First-principles data

Tl(IO3)3 [R-3]
functional: r2SCAN+rVV10
O 2p electron count per atom (filled states): 4.9
centroid of the occupied O 2p PDOS (E_VBM = 0): -2.13 eV

C₁₄H₁₈Br₂I₂N₂ [No. 2]
functional: r2SCAN+rVV10
C 2p electron count per atom (filled states): 2.8
centroid of the occupied C 2p PDOS (E_VBM = 0): -4.81 eV
H 1s electron count per atom (filled states): 0.7
centroid of the occupied H 1s PDOS (E_VBM = 0): -5.09 eV
N 2p electron count per atom (filled states): 3.5
centroid of the occupied N 2p PDOS (E_VBM = 0): -5.04 eV

CrCaNaCl₆ [No. 163]
functional: r2SCAN+U+rVV10
Cr 3d electron count per atom (filled states): 4.4
centroid of the occupied Cr 3d PDOS (E_VBM = 0): -1.96 eV
Cl 3p electron count per atom (filled states): 5.6
centroid of the occupied Cl 3p PDOS (E_VBM = 0): -1.63 eV

C₁₂H₈S₄ [No. 2]
functional: r2SCAN+rVV10
C 2p electron count per atom (filled states): 3.1
H 1s electron count per atom (filled states): 0.7
centroid of the occupied H 1s PDOS (E_VBM = 0): -5.82 eV
S 3p electron count per atom (filled states): 4.1
centroid of the occupied S 3p PDOS (E_VBM = 0): -2.86 eV

Pd₂BaSb₂ [No. 11]
functional: r2SCAN+rVV10
Ba 5p electron count per atom (filled states): 6.0
E_F-referenced center of mass of the occupied Ba 5p partial DOS: -13.41 eV
Pd 4d electron count per atom (filled states): 9.4
E_F-referenced center of mass of the occupied Pd 4d partial DOS: -3.18 eV
Sb 5s electron count per atom (filled states): 1.7
E_F-referenced center of mass of the occupied Sb 5s partial DOS: -9.48 eV

Sn₂ZnBaF₈ [No. 2]
functional: r2SCAN+rVV10
Ba 5p electron count per atom (filled states): 5.9
centroid of the occupied Ba 5p PDOS (E_VBM = 0): -11.15 eV
Zn 3d electron count per atom (filled states): 9.9
centroid of the occupied Zn 3d PDOS (E_VBM = 0): -4.83 eV
Sn 5s electron count per atom (filled states): 1.7
centroid of the occupied Sn 5s PDOS (E_VBM = 0): -3.44 eV

Li₂SbCO₇P [No. 11]
functional: r2SCAN meta-GGA
Sb 5s electron count per atom (filled states): 1.6
centroid of the occupied Sb 5s PDOS (E_VBM = 0): -6.20 eV
Sb 5p electron count per atom (filled states): 1.5
centroid of the occupied Sb 5p PDOS (E_VBM = 0): -4.14 eV
C 2p electron count per atom (filled states): 1.4
centroid of the occupied C 2p PDOS (E_VBM = 0): -6.47 eV

RuCaB₄ [No. 65]
functional: r2SCAN meta-GGA
Ru 4d electron count per atom (filled states): 7.0
E_F-referenced center of mass of the occupied Ru 4d partial DOS: -3.18 eV
B 2p electron count per atom (filled states): 2.6
E_F-referenced center of mass of the occupied B 2p partial DOS: -4.08 eV

Hf₂AgS₄ [No. 227]
functional: r2SCAN meta-GGA
Ag 4d electron count per atom (filled states): 9.8
E_F-referenced center of mass of the occupied Ag 4d partial DOS: -4.85 eV
Hf 5d electron count per atom (filled states): 2.7
S 3p electron count per atom (filled states): 4.7
E_F-referenced center of mass of the occupied S 3p partial DOS: -4.80 eV

Mg₂K₄Cs₂O₅ [No. 12]
functional: r2SCAN meta-GGA
Cs 5p electron count per atom (filled states): 5.9
centroid of the occupied Cs 5p PDOS (E_VBM = 0): -8.32 eV
K 3p electron count per atom (filled states): 6.0
centroid of the occupied K 3p PDOS (E_VBM = 0): -12.57 eV
O 2p electron count per atom (filled states): 5.4
centroid of the occupied O 2p PDOS (E_VBM = 0): -0.57 eV

GaNiMg₄ [No. 15]
functional: r2SCAN meta-GGA
Ni 3d electron count per atom (filled states): 9.1
E_F-referenced center of mass of the occupied Ni 3d partial DOS: -1.64 eV
Ga 4s electron count per atom (filled states): 1.7
E_F-referenced center of mass of the occupied Ga 4s partial DOS: -6.23 eV
Ga 4p electron count per atom (filled states): 3.6
E_F-referenced center of mass of the occupied Ga 4p partial DOS: -2.38 eV

Sr5Ca3Mn7TiO24 [Cm]
functional: r2SCAN+U
Mn 3d electron count per atom (filled states): 4.8
centroid of the occupied Mn 3d PDOS (E_VBM = 0): -4.24 eV
Ti 3d electron count per atom (filled states): 2.0
centroid of the occupied Ti 3d PDOS (E_VBM = 0): -3.50 eV
O 2p electron count per atom (filled states): 5.1
centroid of the occupied O 2p PDOS (E_VBM = 0): -2.45 eV

OsLa₃O₇ [No. 63]
functional: r2SCAN meta-GGA
O 2p electron count per atom (filled states): 4.8
centroid of the occupied O 2p PDOS (E_VBM = 0): -3.00 eV

Pt₂CoTi₃ [No. 123]
functional: r2SCAN meta-GGA
Ti 3d electron count per atom (filled states): 2.9
E_F-referenced center of mass of the occupied Ti 3d partial DOS: -2.34 eV
Co 3d electron count per atom (filled states): 7.8
E_F-referenced center of mass of the occupied Co 3d partial DOS: -2.79 eV
Pt 5d electron count per atom (filled states): 8.9
E_F-referenced center of mass of the occupied Pt 5d partial DOS: -4.33 eV

GaMoNbC [No. 164]
functional: r2SCAN meta-GGA
Ga 4p electron count per atom (filled states): 2.1
E_F-referenced center of mass of the occupied Ga 4p partial DOS: -3.32 eV
C 2p electron count per atom (filled states): 3.1
E_F-referenced center of mass of the occupied C 2p partial DOS: -5.26 eV

AlNi₃Mg₂ [No. 194]
functional: r2SCAN meta-GGA
Ni 3d electron count per atom (filled states): 9.0
E_F-referenced center of mass of the occupied Ni 3d partial DOS: -1.82 eV
Al 3p electron count per atom (filled states): 2.8
E_F-referenced center of mass of the occupied Al 3p partial DOS: -3.64 eV